First-principles data

formula & space group & system & functional & result \\
\hline
tetragonal Ni$_4$Pt$_4$Cu & I4/mmm & (110)-plane biaxial strain: +3%, cell clamped out of plane & PBEsol+DMFT & largest paramagnetic-state d-shell local moment at long times 0.445 μB; largest instantaneous d-shell magnetic moment 1.057 μB; mass enhancement factor 1.954 \\
orthorhombic Ta$_3$Hf$_2$W$_3$ & Immm & - & HSE06 & enthalpy of formation 0.08 eV per atom \\
MgSn2P2 & R-3m & - & r2SCAN+D3(BJ) & calculated band gap 0.00 eV \\
trigonal CaMnF$_6$ & P312 & - & PBEsol+SOC & maximum site-projected spin moment 2.687 μB; maximum on-site orbital magnetic moment (absolute value) 0.024 μB \\